Calculated properties

| crystal | case | functional | remark | result |
|---|---|---|---|---|
| diamond cubic Si | substitutional tellurium paired with substitutional boron (TeSi–BSi), charge +1 | r²SCAN | such values missed their lab check; one k-point can split like atoms by about 0.3 eV; the frozen core may make Si's shifts 10 to 20% too large | ΔEB(Si 2p) relative to the perfect crystal (initial state, mean of 3 atoms 5.1 Å from the defect centre) 0.41 eV |
| low quartz (SiO2) | scandium substitutional on silicon (ScSi), charge -1 | r²SCAN | such values missed their lab check; the frozen core may make Si's shifts 10 to 20% too large | ΔEB(Si 2p) relative to the perfect crystal (initial state, mean of 4 atoms 3.2 Å from the defect centre) -1.41 eV |
| 4H-SiC | niobium substitutional on silicon (NbSi), 4H polytype, charge +1, on the Si site with 4 C at 1.88 to 1.89 Å | r²SCAN | such values missed their lab check; the frozen core may make Si's shifts 10 to 20% too large | ΔEB(Si 2p) relative to the perfect crystal (initial state, mean of 9 atoms 3.1 Å from the defect centre) 0.48 eV; ΔEB(Si 2p) relative to the perfect crystal (initial state, mean of 2 atoms 3.2 Å from the defect centre) 0.49 eV |